First-principles data

Crystal & Symmetry & System & Functional & Distance between W and its nearest neighbor P in the +2 charge state [angstrom] & W dopant offset from the lattice site at q = +2 [angstrom] & Distance between W and its nearest neighbor P in the +1 charge state [angstrom] & W dopant offset from the lattice site at q = +1 [angstrom] & Distance between W and its nearest neighbor P in the 0 charge state [angstrom] & W dopant offset from the lattice site at q = 0 [angstrom] \\
\hline
Al3GaP4 & No. 215 & W_Al defect, an ordered alloy & r2SCAN meta-GGA & 2.35 & 0.01 & 2.38 & 0.01 & 2.36 & 0.00 \\